Computed values

[r2SCAN] Ti₂AsTe₂ (#166): shear modulus = 20 GPa, Young's modulus = 51 GPa
[r2SCAN] BiPd₆Sc (#123): volume = 16 Å³ per atom